With PBE, we obtain for cubic vanadium(IV) carbide a modulus of rigidity of 214 GPa and a Young's modulus of 521 GPa. Experiment gives it a shear modulus of 159 GPa and a Young's modulus of 422 GPa.